DFT results

## bilayer of H-WSeTe (Se-W-Te from the bottom) on H-WSeTe (Te-W-Se from the bottom) with its upper layer shifted 5/12 of the cell's long diagonal from AbA AbA stacking, sites lettered from the bottom, anions in capitals, AbA BcB is at 1/3
r2SCAN+rVV10 results
remark: not checked against measurements
stacking energy relative to AbA BcB: 9.95 meV per unit cell
vdW gap d_vdW (atomic plane to atomic plane): 3.263 Å
potential step (top vacuum minus bottom vacuum): -41.8 mV

## AbA AbA-stacked MoSSe bilayer with the lower layer ordered Se-Mo-S and the upper layer S-Mo-Se, from the bottom, biaxial strain ε = -2%, site order: bottom to top, uppercase = anion
HSE06-D3(BJ) on r2SCAN+rVV10 geometries results
remark: not checked against measurements; sensitive to the layer spacing, which this method didn't relax
stacking energy relative to AbA BcB: 121.96 meV per unit cell